First-principles data

## amorphous SiO2 with 4.1 OH per nm², reaction Ru(tmm)(CO)3 → Ru(tmm)(CO)2* + CO (Ru(tmm)(CO)3 = tricarbonyl(trimethylenemethane)ruthenium), 1.45 nm² cell
HSE06-D3(BJ)//r2SCAN+rVV10 results
remark: r2SCAN+rVV10 missed its lab check on barriers; one patch of a glass that a learned potential made; the saddle may be that of another motion; the slab has a lower form
transition-state energy (relative to the separated reactants): 0.94 eV